Simulation summary

WMo2Ru3 in P-6m2
functional: DFT-LDA
calculated electronic band gap: 0.0 eV

6H-zinc sulfide, palladium atom occupying a zinc lattice site (site 3 of 3), 1 out of 18
functional: MVS
total magnetization of the cell: 2 μB
maximum local spin moment: 1.044 μB

Ge2Si7C3 in No. 8
functional: r2SCAN meta-GGA
volume: 15 A^3/atom

Fe5Rh in C2/m, (100) surface, 17.2 Å film
functional: HSE06 hybrid DFT
DOS near E_F (about ±0.2 eV): 0.372 states/eV per atom
spin polarization around the Fermi energy: -44.13 %
maximum local spin moment: 3.401 μB

3R-lithium titanium disulfide in No. 166
functional: rSCAN
DOS near E_F (about ±0.4 eV): 0.536 states/eV per atom

Rb2NaRhF6 in No. 225, (110) slab, slab thickness = 12.0 Å
functional: DFT-LDA
valence band maximum below the vacuum level: 4.9 eV

In2Al5P2As5 in No. 160
functional: DFT-LDA
remark: doubtful: it includes the strain energy of another functional's geometry
ΔE_f: -0.4 eV atom⁻¹

YTlSSe in P63mc, Br substituting for S, 1 in 8
functional: HSE06 hybrid DFT
remark: doubtful: the moment doesn't fit the electron count, so bands are partly filled on this k-mesh
calculated max. energy gap near E_F: 1.433 eV
calculated gap between the highest occupied and lowest unoccupied levels: 0.000 eV
total magnetization of the cell: 0.500 μB
maximum local spin moment: 0.042 μB

SrTa4O11 in No. 182, molybdenum atom occupying a tantalum lattice site (site 2 of 2), 1 out of 8
functional: r2SCAN meta-GGA
total magnetization of the cell: 1 μB
maximum local spin moment: 0.605 μB

SrPdTe in No. 109, (110) slab, slab thickness = 18.8 Å
functional: optB88-vdW
calculated electronic band gap: 0.3 eV

Lu4Ru7Ge6 in No. 229, neutral missing ruthenium atom (4-fold site), 34-site supercell
functional: r2SCAN meta-GGA
mean outward NN displacement Δr around the defect: -0.032 angstrom
greatest distance moved by any host atom: 0.059 angstrom

MoPt2Cu in No. 65
functional: AM05
DOS near E_F (about ±0.4 eV): 0.583 states/eV per atom

MgRh2Zn3Si2 in P3m1
functional: HSE06 hybrid DFT
DOS near E_F (about ±0.4 eV): 0.159 states/eV per atom

WCr4Al in F-43m, Sb substituting for Cr, 1 in 16
functional: DFT-LDA
remark: doubtful: it includes the strain energy of another functional's geometry
energy of substitution: 2.0 eV

Y2VAsO8 in No. 82
functional: HSE06 hybrid DFT
energy of mixing ΔE_mix (reference states: YVO4 and YAsO4, both in space group I41/a): -1.014 meV/atom

ScCuSSe in No. 12, (110) slab, slab thickness = 10.7 Å
functional: HSE06 hybrid DFT
calculated electronic band gap: 2.2 eV